DFT results

crystal & case & functional & remark & result \\
\hline
H/Si(110) (H-capped everywhere but the reacting site) & band of the Si-H stretch of SiH bonded to Ge and two Si (one mode per cell) at the reacting site before the step GeH3* → GeH* + H2(g) (at two bonded surface atoms (Ge-GeH3 and Ge-H)), 1.3 nm² cell & PBEsol & - & harmonic frequency 2084 cm^-1 \\
a-SiO2 with 4.1 surface OH sites per nm² & band of the Si-O stretch of OH bonded to Si (mixed with the motion of the slab's own bonds; 3 modes per cell) at the reacting site before the step O-H* + SiH3(NiPr2) → O-SiH3* + HNiPr2, 1.5 nm² cell & PBEsol & such values missed their lab check in r2SCAN+rVV10; one small patch, and a learned potential made the glass & intensity-weighted mean harmonic frequency 956 cm^-1 \\
hydroxylated α-Al2O3(0001) surface with 15.3 bridging OH groups per nm² & band of the bend of OH bonded to two Al and Hf (the higher in wavenumber of 2 such; 2 modes per cell) at the reacting site before the step O-H* + O-HfCl3* → (O)2HfCl2* + HCl (earlier: HfCl4 binds at O-H and loses Cl as HCl), 1.4 nm² cell & rev-vdW-DF2 & such values missed their lab check in r2SCAN+rVV10 & intensity-weighted mean harmonic frequency 1098 cm^-1 \\